With RPBE//rev-vdW-DF2, we obtain for Ti(NH₂)Cl₂ adsorbed on the N/Ti-terminated TiN(100) surface (remark: the same calculation in rev-vdW-DF2 missed its lab check) a formation energy relative to Ti(s), HCl(g), NH₃(g) and H₂(g) of -3.84 eV.

Calculations on SiH2Br adsorbed on Si-terminated tetragonal MoSi2(112) with optB88-vdW//rev-vdW-DF2 (remark: the same calculation in rev-vdW-DF2 missed its lab check; some starts fell apart, so it may be short-lived) yield a formation energy taking SiH₄(g), HBr(g) and H₂(g) as reference states of -1.77 eV.

With RPBE//rev-vdW-DF2, we obtain for atomic C adsorbed on Ru(0001) precovered with 5.9 N per nm² (1.02 nm² cell) (remark: the same calculation in rev-vdW-DF2 missed its lab check on clean surfaces) a formation energy with CH₄(g) and H₂(g) as reference states of 2.51 eV and a change in adsorbate binding energy from the clean surface (positive = weakened, negative = strengthened) of 1.05 eV.

With optB88-vdW//rev-vdW-DF2, we obtain for CH2NH2 adsorbed on Si-terminated IrSi(011) (axes b < a < c) (remark: the same calculation in rev-vdW-DF2 missed its lab check) a formation energy taking CH₄(g), NH₃(g) and H₂(g) as reference states of 0.30 eV.

Calculations on Hf(HI)NI adsorbed on the Hf/N-terminated HfN(100) surface with optB88-vdW//rev-vdW-DF2 (remark: the same calculation in rev-vdW-DF2 missed its lab check; the program warned about an electronic state) yield a formation energy relative to Hf(s), HI(g), NH₃(g) and H₂(g) of -3.65 eV.

With rev-vdW-DF2, we obtain for Si2 adsorbed on Si-terminated PtSi(011) (axes b < a < c) (remark: this method missed its lab check) a formation energy with SiH₄(g) and H₂(g) as reference states of -0.22 eV.

With DFT-r2SCAN, we obtain for a substitutional fluorine impurity (F_O) in amorphous InGaZnO₄ prepared by melt quenching at 3 K/ps (at an O site originally bonded to Ga at 1.87 Å, Zn at 2.06 Å, In at 2.12 Å, Fermi level at the conduction band minimum, against ½F2 and ½O2) (remark: a learned potential made the glass; not checked against measurements; one site in one model) a defect formation energy E^f[X^q] for q = -1 of 0.63 eV.

With rev-vdW-DF2, we obtain for Ti(N(CH3)2)2(C2H4)Cl adsorbed on Al-terminated γ-TiAl(110) (remark: this method missed its lab check) a formation energy (reference states: Ti(s), CH₄(g), NH₃(g), HCl(g), H₂(g)) of 1.32 eV.

Calculations on nitrogen incorporated in place of oxygen in an amorphous In-Ga-O network (In-to-Ga ratio of 3 to 1) (at an O site originally bonded to In at 2.06 Å, In at 2.07 Å, In at 2.10 Å, Fermi level at the conduction band minimum, against ½N2 and ½O2) with DFT-HSE06 (remark: a learned potential made the glass; not checked against measurements, and a related check on crystals missed; one site in one model) yield a defect formation energy E^f[X^q] for q = +1 of 5.03 eV and a defect formation energy E^f[X^q] for q = -1 of 4.92 eV.

With RPBE//rev-vdW-DF2, we obtain for BH2 adsorbed on Rh(111) (remark: the same calculation in rev-vdW-DF2 missed its lab check) a formation energy with BH₃(g) and H₂(g) as reference states of -1.83 eV.

Calculations on MoO₂(C₂H₅)I/Mo(110) with optB88-vdW//rev-vdW-DF2 (remark: the same calculation in rev-vdW-DF2 missed its lab check) yield a formation energy (reference states: Mo(s), CH₄(g), HI(g), H₂O(g), H₂(g)) of -3.84 eV.

With r2SCAN+rVV10//rev-vdW-DF2, we obtain for CCHCHCHCHC/Mo₅Si₃(110) (Si-terminated) (remark: the same calculation in rev-vdW-DF2 missed its lab check) a formation energy with CH₄(g) and H₂(g) as reference states of 7.47 eV.

Calculations on amorphous indium gallium zinc oxide (In:Ga:Zn = 4:2:3 in atomic ratio) with interstitial chlorine (at a site where it rests at charge -1 as a chloride ion, with Cl bonded to Zn at 2.61 Å, In at 2.61 Å, In at 2.87 Å, In at 2.90 Å, Fermi level at the conduction band minimum, against ½Cl2) with HISS (remark: a learned potential made the glass; not checked against measurements; one site in one model) yield a defect formation energy E^f[X^q] for q = -1 of -0.96 eV.

Calculations on AlCl₂/Al₃Ta(110) (Al-terminated) with RPBE//rev-vdW-DF2 (remark: the same calculation in rev-vdW-DF2 missed its lab check) yield a formation energy with Al(s), HCl(g) and H₂(g) as reference states of -2.61 eV.

With HISS, we obtain for a Si vacancy near the interface of SiO2 on Si(001) under 1.5% biaxial tension (2.1 Å into the Si from interface 1, at a site bonded to 4 Si, Fermi level at the VBM of Si, against Si) (remark: one site in one model; the defect moves or rebonds away from this site; includes a wider rearrangement of the stack; a lower state of another sort isn't counted; not checked against measurements) an E^f (q = -2) of 5.14 eV.

Calculations on CH₃CHCH₃ on the Si-terminated C49-TiSi₂(021) surface (a < c < b) with RPBE//rev-vdW-DF2 (remark: the same calculation in rev-vdW-DF2 missed its lab check) yield a formation energy with CH₄(g) and H₂(g) as reference states of 2.18 eV.

Calculations on chlorine incorporated in place of oxygen in an amorphous In-Zn-O network (In-to-Zn ratio of 5 to 1) (at an O site originally bonded to In at 2.10 Å, In at 2.11 Å, In at 2.15 Å, Fermi level at the conduction band minimum, against ½Cl2 and ½O2) with HISS (remark: a learned potential made the glass; not checked against measurements; one site in one model; may include the glass's own relaxation) yield a defect formation energy E^f[X^q] for q = +1 of 1.38 eV.

Calculations on an N vacancy near the interface of Si₃N₄ on the polar faces of GaN (1.5 Å into the amorphous Si3N4 from interface 1, the Ga face, (0001), of GaN against Si3N4, at a site bonded to 1 Ga + 2 Si, Fermi level at the VBM of GaN, against N2 molecules) with DFT-HSE06 (remark: one site in one model; the defect moves or rebonds away from this site; not checked against measurements) yield an E^f (q = +1) of 0.14 eV, an E^f (q = 0) of 2.71 eV and an E^f (q = -1) of 4.75 eV.

Calculations on an interstitial N2 molecule in amorphous In-Ga oxide (In:Ga = 2:1) (at a site beside a void where it rests at charge 0 as an N2 molecule, with N bonded to no metal, and N bonded to In at 2.35 Å, Fermi level at the conduction band minimum, against N2 gas) with HSE06 (relaxed in HSE06) (remark: a learned potential made the glass; not checked against measurements; without dispersion; one site in one model) yield a defect formation energy E^f[X^q] for q = 0 of 1.50 eV.

With rev-vdW-DF2, we obtain for CH₂CN/RuAl(100) (Al-terminated) (remark: this method missed its lab check) a formation energy taking CH₄(g), NH₃(g) and H₂(g) as reference states of 2.14 eV.

With DFT-r2SCAN, we obtain for self-trapped holes (a peroxide at charge +2) in amorphous Ga2O3 (on atoms within a few Å of an O site at the top of the valence band, originally bonded to Ga at 1.78 Å, Ga at 1.92 Å, Ga at 1.94 Å, Fermi level at the conduction band minimum, against the perfect film) (remark: a learned potential made the glass; not checked against measurements, and a related check on crystals missed; a single hole may be bound too weakly; one site in one model; a lower form of another sort isn't counted) a defect formation energy E^f[X^q] for q = +1 of 2.33 eV.

With rev-vdW-DF2, we obtain for Co(CH2CHCH2)(CO)2 adsorbed on Co/Si-terminated CoSi(100) precovered with 3.8 CO per nm² (1.56 nm² cell) (remark: this method missed its lab check on clean surfaces; an adsorbed state may be short-lived) a formation energy relative to Co(s), CH₄(g), H₂O(g) and H₂(g) of 4.36 eV.

Calculations on SiCl₂CH₃/NiSi₂(111) (Si-terminated) with rev-vdW-DF2 (remark: this method missed its lab check) yield an E_f (vs. CH₄(g), SiH₄(g), HCl(g), H₂(g)) of -2.39 eV.

Calculations on CHCHO adsorbed on Pt(111) with r2SCAN+rVV10//rev-vdW-DF2 (remark: the same calculation in rev-vdW-DF2 missed its lab check) yield a formation energy taking CH₄(g), H₂O(g) and H₂(g) as reference states of 2.59 eV.